DFT results

At the WC level, Te$_{\mathrm{Sb}}$ (site 1 of 2) in monoclinic ordered In$_{0.75}$Ga$_{0.25}$Sb [C2] (1 in 12) shows a density of states N(E) averaged over approximately E$_F$ ± 0.4 eV of 0.434 states/eV per atom.

According to r²SCAN-L, orthorhombic La$_2$Au$_4$Ga$_3$Al [C222] has a density of states N(E) averaged over approximately E$_F$ ± 0.4 eV of 0.507 states/eV per atom.

According to r2SCAN, Au substituting for Ni (site 2 of 2) in Pt2Ni3Cu5 [P-6m2] (16.7% Au) has a density of states N(E) averaged over approximately E$_F$ ± 0.4 eV of 0.770 states/eV per atom and a largest local magnetic moment (spin contribution) of 0.331 μ_B.

According to PBEsol, a neutral Y vacancy in La2YSn [P4/mmm] (32-atom cell) has a density of states N(E) averaged over approximately E$_F$ ± 0.4 eV of 1.216 states/eV per atom.

At the LDA level, Ag12Zn3Ga [P4/mmm] shows a density of states N(E) averaged over approximately E$_F$ ± 0.4 eV of 0.287 states/eV per atom.

At the r2SCAN level, In$_{\mathrm{Zn}}$ in orthorhombic MgZnRhO$_4$ [Imma] (1 in 4) shows a density of states N(E) averaged over approximately E$_F$ ± 0.4 eV of 0.350 states/eV per atom, an electron spin polarization in an energy window around E$_F$ of -62.40 %, a cell spin magnetic moment of 2.997 μ_B and a largest local magnetic moment (spin contribution) of 0.429 μ_B.

At the r²SCAN+rVV10 level, tetragonal Fe$_2$AlSi [P4/mmm] shows a density of states N(E) averaged over approximately E$_F$ ± 0.4 eV of 0.814 states/eV per atom.

At the PBEsol level, orthorhombic HfZr$_2$ZnP [Cmc2$_1$] shows a density of states N(E) averaged over approximately E$_F$ ± 0.4 eV of 0.722 states/eV per atom and an energy of mixing ΔE$_{mix}$ (reference states: Zr$_3$ZnP and Hf$_3$ZnP, both in space group Cmcm) of -1.220 meV/atom.

At the rVV10 level, monoclinic ordered HfS$_{1.25}$Te$_{0.75}$ [Pm] shows a density of states N(E) averaged over approximately E$_F$ ± 0.4 eV of 0.153 states/eV per atom.

At the HSE06 level, Os substituting for Ru in Ta2Ru [P-3m1] (1 in 12) shows a density of states N(E) averaged over approximately E$_F$ ± 0.4 eV of 0.278 states/eV per atom.

According to HISS, Ba2EuCu6Al3 [C2/m] (remark: doubtful) has a density of states N(E) averaged over approximately E$_F$ ± 0.4 eV of 0.411 states/eV per atom.

At the optB88-vdW level, TiNbRh6In4 [I4/mmm] shows a density of states N(E) averaged over approximately E$_F$ ± 0.4 eV of 0.742 states/eV per atom.

At the HSE12s level, P$_{\mathrm{N}}$ in rhombohedral Ti$_2$RhN [R-3m] (1 in 7) shows a density of states N(E) averaged over approximately E$_F$ ± 0.4 eV of 0.483 states/eV per atom.

According to r2SCAN, monoclinic Ag$_2$FeSiS$_4$ [Pc] has a density of states N(E) averaged over approximately E$_F$ ± 0.4 eV of 0.098 states/eV per atom, an electron spin polarization in an energy window around E$_F$ of -98.40 % and a largest local magnetic moment (spin contribution) of 3.316 μ_B.

At the PBEsol level, monoclinic Nb$_5$Fe [C2/m] shows a density of states N(E) averaged over approximately E$_F$ ± 0.4 eV of 0.858 states/eV per atom, an electron spin polarization in an energy window around E$_F$ of 1.50 %, a G$_{VRH}$ of 59.82 GPa, an E$_{Hill}$ of 162.8 GPa, a max. Γ phonon freq. (computed cell) of 250.6 1/cm and a largest local magnetic moment (spin contribution) of 0.447 μ_B.

At the r²SCAN+SOC level, Sc$_{\mathrm{Sr}}$ (4-fold site) in monoclinic ordered Sr$_{4.5}$Ca$_{0.5}$Si$_3$ [C2/m] (1 in 18) shows a density of states N(E) averaged over approximately E$_F$ ± 0.4 eV of 0.290 states/eV per atom.

At the r2SCAN level, Cu$_{\mathrm{Zn}}$ in hexagonal SrMgZn [P-6m2] (1 in 12) shows a density of states N(E) averaged over approximately E$_F$ ± 0.4 eV of 0.700 states/eV per atom.

According to optB88-vdW, tetragonal LaPd$_4$P$_2$ [P4$_2$/mnm] has a density of states N(E) averaged over approximately E$_F$ ± 0.4 eV of 0.608 states/eV per atom.

According to HSEsol, cubic Ti$_4$Co$_7$Ge$_6$ [Im-3m] has a density of states N(E) averaged over approximately E$_F$ ± 0.4 eV of 0.605 states/eV per atom.

At the r2SCAN level, monoclinic TaNb$_{10}$ [C2/m] shows a density of states N(E) averaged over approximately E$_F$ ± 0.4 eV of 1.358 states/eV per atom.

According to r2SCAN, orthorhombic KRbCo$_4$Se$_4$ [Cmmm] (remark: doubtful: it relaxed to a cell whose proportions differ from the given one's by over 8%) has a density of states N(E) averaged over approximately E$_F$ ± 0.4 eV of 0.503 states/eV per atom, an electron spin polarization in an energy window around E$_F$ of -56.66 %, a max. Γ phonon freq. (computed cell) of 223.8 1/cm, a largest local magnetic moment (spin contribution) of 2.228 μ_B and an energy of mixing ΔE$_{mix}$ (reference states: RbCo$_2$Se$_2$ and KCo$_2$Se$_2$, both in space group I4/mmm) of 2.298 meV/atom.

At the HSE06 level, neutral V$_{\mathrm{Zr}}$ (15-fold site) in orthorhombic Zr$_3$AlO [Cmcm] (30-atom cell) shows a density of states N(E) averaged over approximately E$_F$ ± 0.4 eV of 0.484 states/eV per atom.

At the r2SCAN level, neutral Au$_{\mathrm{Ge}}$ in monoclinic SrAu$_3$Ge [C2/m] (30-atom cell) shows a density of states N(E) averaged over approximately E$_F$ ± 0.4 eV of 0.327 states/eV per atom.

At the r²SCAN+D3(BJ)-ATM+SOC level, Bi$_{\mathrm{Sn}}$ in tetragonal Zr$_2$Sn [P4/nmm] (1 in 8) shows a density of states N(E) averaged over approximately E$_F$ ± 0.4 eV of 0.751 states/eV per atom.